Calculated properties

Calculations on ordered AlP0.8Sb0.2 (#82) with GFN1-xTB (tight binding) (remark: without LO-TO splitting) yield a highest-frequency Γ mode without LO–TO splitting of 414 cm⁻¹.
With HSE, we obtain for RhIrFeW (#119) (remark: without LO-TO splitting) a highest-frequency Γ mode without LO–TO splitting of 256 cm⁻¹.
With HISS, we obtain for chalcopyrite CdSnP2 (I-42d) (remark: without LO-TO splitting) a highest-frequency Γ mode without LO–TO splitting of 370 cm⁻¹.
With r²SCAN, we obtain for TiCdLiNaO4 (#82) (-1.5% biaxial strain in the (001) plane) (remark: without LO-TO splitting) a highest-frequency Γ mode without LO–TO splitting of 739 cm⁻¹.
Calculations on CaSn2S3 (I4/mmm) with PET-OMAD-S (machine-learned potential) (remark: without LO-TO splitting) yield a highest-frequency Γ mode without LO–TO splitting of 224 cm⁻¹.
Calculations on WRb2OCl5 (#107) with MACE-MPA-0 (machine-learned potential) (remark: without LO-TO splitting) yield a highest-frequency Γ mode without LO–TO splitting of 855 cm⁻¹.
Calculations on CdK2GeSe4 (#121) with PET-OMat-S (machine-learned potential) (remark: without LO-TO splitting) yield a highest-frequency Γ mode without LO–TO splitting of 258 cm⁻¹.
Calculations on LiAgK2TeSe (#24) with HSE (remark: without LO-TO splitting) yield a highest-frequency Γ mode without LO–TO splitting of 295 cm⁻¹.
With GFN1-xTB (tight binding), we obtain for AlGa3SbAs3 (#25) (remark: without LO-TO splitting) a highest-frequency Γ mode without LO–TO splitting of 335 cm⁻¹.
Calculations on EuCsS2 (#194) with GGA-PBEsol (remark: without LO-TO splitting) yield a highest-frequency Γ mode without LO–TO splitting of 241 cm⁻¹.
With GGA-PBEsol, we obtain for HfZrVN3 (P3m1) (remark: not the ground state; doubtful; without LO-TO splitting) a highest-frequency Γ mode without LO–TO splitting of 572 cm⁻¹.
With HSE, we obtain for ScIr2Ga (Fm-3m) (-1% biaxial strain in the (110) plane) (remark: without LO-TO splitting) a highest-frequency Γ mode without LO–TO splitting of 311 cm⁻¹.
With GGA-PBEsol, we obtain for PdPtSi4 (#123) (at 10 GPa) (remark: without LO-TO splitting) a highest-frequency Γ mode without LO–TO splitting of 450 cm⁻¹.
Calculations on Ga4PAs2Sb (#121) with PET-OMat-S (machine-learned potential) (remark: without LO-TO splitting) yield a highest-frequency Γ mode without LO–TO splitting of 331 cm⁻¹.
With MACE-MPA-0 (machine-learned potential), we obtain for InCsSe2 (#119) (on the lattice of CsInTe2) (remark: without LO-TO splitting) a highest-frequency Γ mode without LO–TO splitting of 162 cm⁻¹.
With GGA-PBEsol, we obtain for TaNbGe2Si2 (C2/m) (remark: without LO-TO splitting) a highest-frequency Γ mode without LO–TO splitting of 314 cm⁻¹.